r2SCAN gives orthorhombic strontium lanthanum copper oxide Sr2LaCu3O7 in Pmmm a shear elastic modulus of 55 GPa and an E of 146 GPa.
r2SCAN gives Hf2B2C in R-3m a shear elastic modulus of 222 GPa and an E of 513 GPa.
r2SCAN+U gives Li3UF6 in P21/m a shear elastic modulus of 36 GPa and an E of 94 GPa.
r2SCAN predicts that Sc8O7N in Pmmm has a shear elastic modulus of 120 GPa and an E of 298 GPa.
r2SCAN+U gives monoclinic TlCoPO4 in P2_1 a shear elastic modulus of 15 GPa and an E of 41 GPa.
r2SCAN predicts that tetragonal Pa2GeSi5 in P4/mmm has a shear elastic modulus of 84 GPa and an E of 205 GPa.
r2SCAN+U predicts that monoclinic Ni(BrO3)2 in P2_1/c has a shear elastic modulus of 24 GPa and an E of 56 GPa.
r2SCAN predicts that tetragonal tin phosphide SnP in I4mm has a shear elastic modulus of 43 GPa and an E of 105 GPa.
r2SCAN predicts that tetragonal Ti2In5 intermetallic in P4/mbm has a shear elastic modulus of 50 GPa and an E of 125 GPa.
PBEsol predicts that hexagonal iridium boride Ir2B in P6_3/mmc has a shear elastic modulus of 93 GPa and an E of 255 GPa.
r2SCAN gives orthorhombic WRh2 intermetallic in Immm a shear elastic modulus of 134 GPa and an E of 351 GPa.
r2SCAN+rVV10 predicts that NbO2I in Ama2 has a shear elastic modulus of 25 GPa and an E of 64 GPa.
r2SCAN predicts that orthorhombic aluminum sulfide Al2S3 in Pnma has a shear elastic modulus of 27 GPa and an E of 68 GPa.
PBEsol predicts that hexagonal scandium tungsten carbide ScW2C3 in P6_3/mmc has a shear elastic modulus of 179 GPa and an E of 447 GPa.
r2SCAN gives orthorhombic CdGeP2 in Pna2_1 a shear elastic modulus of 39 GPa and an E of 99 GPa.
r2SCAN+rVV10 gives tetragonal Ge5AsTe4 in I4/mmm a shear elastic modulus of 21 GPa and an E of 55 GPa.
r2SCAN predicts that hexagonal ScHSe in P-6m2 has a shear elastic modulus of 76 GPa and an E of 181 GPa.
r2SCAN predicts that rhombohedral ZnBeSiO4 in R-3 has a shear elastic modulus of 59 GPa and an E of 156 GPa.
r2SCAN+rVV10 gives rhombohedral BeInAsTe in R3m a shear elastic modulus of 32 GPa and an E of 81 GPa.
r2SCAN+rVV10 predicts that defect chalcopyrite ZnGa2Te4 in I-4 has a shear elastic modulus of 23 GPa and an E of 57 GPa.
r2SCAN predicts that tetragonal AlBAs2 in I-42d has a shear elastic modulus of 72 GPa and an E of 174 GPa.
PBEsol predicts that Sc10MoN11 in C2/m has a shear elastic modulus of 173 GPa and an E of 415 GPa.
r2SCAN gives orthorhombic Nb3Ag intermetallic in Cmmm a shear elastic modulus of 51 GPa and an E of 138 GPa.
r2SCAN gives cubic ruthenium aluminum silicide Ru2AlSi in Fm-3m a shear elastic modulus of 133 GPa and an E of 341 GPa.